Calculated properties

Formula & Space group & Case & Functional & Remark & Result \\
\hline
In1 N3 Sc1 Y1 & Imm2 & uniaxially strained by +1.5% along [001] & PET-OMat-S (machine-learned potential) & - & strain energy 2.256 meV per atom; uniaxial stress (tension positive) 3.649 GPa \\
As1 Be1 Na1 & P63/mmc & -2% biaxial strain parallel to (10-10) & PBEsol & - & strain energy 5.974 meV per atom; mean in-plane stress (negative in compression) -2.402 GPa \\
Ta5 W3 & R32 & uniaxially strained by +2% along [0001] & EAM (force field) & - & strain energy 3.719 meV per atom; uniaxial stress (tension positive) 3.444 GPa \\
Hf2 S1 Se5 Sn1 & P3m1 & +2% (0001) biaxial strain, out-of-plane dimension fixed & PET-OMAD-S+D3(BJ) (machine-learned potential) & - & strain energy 7.928 meV per atom; mean in-plane stress (negative in compression) 2.683 GPa \\
As1 B1 Ga1 P1 & R3m & -1.2% biaxial strain parallel to (0001) & PBEsol & - & strain energy 3.971 meV per atom; mean in-plane stress (negative in compression) -2.966 GPa \\
Al1 Cu2 Ga1 S4 & I-4 & uniaxially strained by +3% along [110] & SevenNet-0+D3(BJ) (machine-learned potential) & - & strain energy 3.970 meV per atom; uniaxial stress (tension positive) 2.349 GPa \\
antiperovskite Ba3SnO & - & +3% biaxial strain parallel to (001) & r²SCAN+SOC & - & strain energy 14.06 meV per atom; mean in-plane stress (negative in compression) 2.171 GPa \\
Te4 Ti1 Zr1 & P2/m & uniaxially strained by -1% along [001] & r²SCAN+D3(BJ) & - & strain energy 0.754 meV per atom; uniaxial stress (tension positive) -0.796 GPa \\
Ba4 Ca1 Te5 & R-3m & +1.5% biaxial strain parallel to (0001) & PBEsol & - & strain energy 2.516 meV per atom; mean in-plane stress (negative in compression) 0.692 GPa \\
Sb2 Se2 Te1 & R3m & [11-20], [1-100] shear strain component = +1.5% & r²SCAN+D4 & - & strain energy 0.636 meV per atom; shear stress 0.466 GPa \\
Cd6 S2 Se3 Te1 & Cm & +1.6% biaxial strain parallel to (001) & PBEsol & - & strain energy 2.523 meV per atom; mean in-plane stress (negative in compression) 0.910 GPa \\
S1 Se3 Zn4 & Amm2 & uniaxially strained by -0.5% along [010] & Stillinger-Weber (force field) & - & strain energy 0.151 meV per atom; uniaxial stress (tension positive) -0.475 GPa \\
Ge2 Ir1 La1 Mg1 & I-4m2 & uniaxially strained by +1.2% along [001] & PET-MAD-S 1.6 (machine-learned potential) & - & strain energy 0.506 meV per atom; uniaxial stress (tension positive) 0.720 GPa \\
B3 Cr5 & I4/mcm & [001], [100] shear strain component = +1.12% & PET-MAD-S 1.6 (machine-learned potential) & - & strain energy 0.702 meV per atom; shear stress 2.236 GPa \\
Te4 Ti2 V1 & P-1 & +2.4% biaxial strain parallel to (001) & CHGNet 0.3.0 (machine-learned potential) & - & strain energy 2.848 meV per atom; mean in-plane stress (negative in compression) 0.760 GPa \\
FeSn4 & P4/mcc & +1% biaxial strain in the (001) plane & PBEsol & doubtful & strain energy 1.471 meV per atom \\
C12H8AuN5O3 & C2 & +1.5% (001) biaxial strain, out-of-plane dimension fixed & r²SCAN+D3(BJ) & - & strain energy 0.642 meV per atom; mean in-plane stress (negative in compression) 0.612 GPa \\
Zr3InN & Pm-3m & -3% uniaxial strain along [001] & BEEF-vdW & doubtful & strain energy -0.496 meV per atom \\
Sb1 Se3 Sm4 & I4/mmm & -3% (001) biaxial strain, out-of-plane dimension fixed & PET-OMat-S (machine-learned potential) & - & strain energy 31.42 meV per atom; mean in-plane stress (negative in compression) -6.738 GPa \\
Cu2 Ti1 & Cmcm & uniaxially strained by +1.5% along [001] & SevenNet-0 (machine-learned potential) & - & strain energy 0.746 meV per atom; uniaxial stress (tension positive) 1.177 GPa \\
C4H10N2O4 & Pccn & -2% biaxial strain parallel to (010) & rVV10 & - & strain energy 0.670 meV per atom; mean in-plane stress (negative in compression) -0.654 GPa \\
zircon-type YbAsO4 & - & uniaxially strained by +3% along [001], zero transverse strain & r2SCAN & 4f levels left out & strain energy 11.11 meV per atom; uniaxial stress (tension positive) 9.497 GPa \\
Pd1 Pt5 Ta4 & P4/mmm & uniaxially strained by +4.5% along [100] & PET-OMAD-S (machine-learned potential) & - & strain energy 21.42 meV per atom; uniaxial stress (tension positive) 8.111 GPa \\
BaSnF6 & Fm-3m & -1.6% biaxial strain in the (111) plane & r2SCAN & - & strain energy 1.008 meV per atom; mean in-plane stress (negative in compression) -0.308 GPa \\